DFT results

Q: What does HSE06, on the structure from r2SCAN+rVV10, of the electrons alone, at long wavelengths give for CuAl3As2Se2 (P-4m2, tetragonal)?
A: The birefringence in HSE06 is 0.008 and the refractive index in HSE06 is 2.681.

Q: What does DFT-r2SCAN give for BaC2 (C2/c, monoclinic)?
A: The net moment is 0.00 μB/atom.

Q: What does DFT-r2SCAN give for NaTa3O8 (P21/c)?
A: The lattice thermal conductivity in its best direction at 300 K by the Boltzmann equation in r2SCAN is 4.96 W/(m K).

Task: estimate the G0W0@r2SCAN result for HfSiS (P4/nmm, tetragonal).
Answer: lifetime of electrons at 2 eV by G0W0 14.0 fs, inelastic mean free path of electrons at 2 eV by G0W0 7.0 nm, inelastic mean free path of electrons at 5 eV by G0W0 1.2 nm, lifetime of holes at 2 eV by G0W0 16.5 fs and inelastic mean free path of holes at 2 eV by G0W0 8.7 nm

Task: estimate the DFT-r2SCAN result for Co2FeGa (Fm-3m, cubic).
Answer: density 8.86 g/cm³, energy above competing phases -14 meV/atom, cohesive energy 4.49 eV/atom and states at Fermi level 0.34 per eV per atom

Q: What does DFT-HSE06 give for Sn2IF3 (C2221)?
A: The energy of formation is -1.85 eV/atom.

Q: What does DFT-r2SCAN give for Sc5Pt2Sb (I4/mcm, tetragonal)?
A: The volume is 21.1 Å³/atom.

Q: What does r2SCAN+U give for Cu3MgV4O14 (P1, triclinic)?
A: The bulk modulus is 74 GPa.

Q: What does DFT-r2SCAN give for NaCuZrS3 (Cmcm)?
A: The density is 3.87 g/cm³, the energy above competing phases is -17 meV/atom and the cohesive energy is 4.67 eV/atom.

Task: estimate the DFT-r2SCAN result for RaMn2As2 (I4/mmm, tetragonal).
Answer: volume 24.4 Å³/atom

Q: What does G0W0's levels and their symmetry (from r2SCAN, with HSE06's spin-orbit coupling) give for TaRhGe (Pnma) (start: r²SCAN)?
A: The margin of the class by G0W0 is 0.06 eV and the inversion energy by G0W0 (negative if inverted) is -0.35 eV.

Q: What does DFT-r2SCAN give for Y4P3 (R-3m, rhombohedral)?
A: The phonon-limited resistivity at 300 K along the best direction in r2SCAN, with any correction for spin-orbit coupling is 21.89 μΩ cm.

Q: What does r2SCAN+rVV10 give for the (010) surface of Te2SeO7 (Pmn21)?
A: The surface energy is 0.35 J/m2.

Task: estimate the r2SCAN, with independent particles result for Er2NiGe (P2_1/m, monoclinic).
Answer: film's extinction coefficient k at 193 nm 2.05, film's refractive index n at 193 nm 1.76 and thickness for an optical density of 3 at 193 nm 52 nm

Task: estimate the DFT-r2SCAN result for Ba4ZrTi3O12 (I4mm).
Answer: volume 13.4 Å³/atom

Q: What does DFT-r2SCAN give for Sc5ZrCo4 (P4/mmm, tetragonal)?
A: The volume is 17.2 Å³/atom.